DFT results

With PBE0-D3(BJ)//ωB97X-D3(BJ), we obtain for the ligand-exchange pathway from SiCl(CH₂CH₃)(CH₃)₂ + Zn(C₂H₅)₂ to SiCl(CH₂CH₃)₂(CH₃) + Zn(C₂H₅)(CH₃) in the gas phase (remark: not checked against measurements) a reaction enthalpy at 298 K of -10.1 kJ/mol. Calculations on the gas-phase abstraction Rh(EtCp)(cod) + H → Rh(cyclo[CH2CH2CHCHCH2CHCHCH])(EtCp) + H2 (cod: 1,5-cyclooctadiene) with ωB97M-V//ωB97X-D3(BJ) (remark: this method missed its lab check on transition metals' reaction enthalpies) yield a reaction enthalpy at 298 K of -61.9 kJ/mol, a Gibbs energy of reaction at 100 °C and 1 bar of -73.0 kJ/mol, a Gibbs energy of reaction at 200 °C and 1 bar of -76.2 kJ/mol, a Gibbs energy of reaction at 300 °C and 1 bar of -79.6 kJ/mol and a Gibbs energy of reaction at 400 °C and 1 bar of -83.1 kJ/mol. With ωB97M-V//ωB97X-D3(BJ), we obtain for the gas-phase oxidative addition TaHCp2 + H2O → TaH2Cp2(OH) (remark: this method missed its lab check on transition metals' reaction enthalpies; strong spin-orbit coupling is left out; the path may end in a higher isomer of the product) a reaction enthalpy at 298 K of -125.6 kJ/mol, a Gibbs energy of reaction at 100 °C and 1 bar of -63.1 kJ/mol, a Gibbs energy of reaction at 200 °C and 1 bar of -46.5 kJ/mol, a Gibbs energy of reaction at 300 °C and 1 bar of -30.0 kJ/mol and a Gibbs energy of reaction at 400 °C and 1 bar of -13.7 kJ/mol. Calculations on the protolytic elimination of HCl from SiHClF₂ + HF to form SiHF₃ in the gas phase with r²SCAN-D4//ωB97X-D3(BJ) yield a reaction enthalpy at 298 K of -57.8 kJ/mol.